Computed values

YCoF6 (space group #5) by r²SCAN+U => G-modulus 17.9 GPa, elastic modulus 47.4 GPa, Poisson's ratio σ 0.33, volumetric mass density 3.92 g/cm^3, hydrostatic bulk modulus 42.6 GPa, AU 17
HfNb3C4 (space group #65) by r²SCAN => wavelength of the reflectance dip 480 nm, reflectance at the local minimum of the reflection spectrum 33 %
La3RhPt (space group #11) by r²SCAN => bulk modulus 57 GPa
NaSrCrF6 (space group #14) by r²SCAN+U => net magnetic moment μ 0.3 μ_B/atom
Sc2ZrAg (space group #123) by r²SCAN => real part of the dielectric constant at a wavelength of 633 nm -5.7, ε″(633 nm) 18
LaBiCl6 (space group #12) by r²SCAN+rVV10 => mdh* 2.2 m_e, effective density of states in the valence band at 300 K 8e+19 cm⁻³, E(VB) − E(VB−1) 0.43 eV
CaRh2Zn2 (space group #127) by r²SCAN => minimum Rh–Zn interatomic distance 2.61 angstrom, minimum Ca–Zn interatomic distance 2.86 angstrom
Ca2Sn (dicalcium stannide) (space group #194) by r²SCAN => Sn 5s orbital occupancy per atom 1.7, centroid of the occupied Sn 5s PDOS (EF = 0) -7.26 eV, Sn 5p orbital occupancy per atom 4.4, centroid of the occupied Sn 5p PDOS (EF = 0) -1.82 eV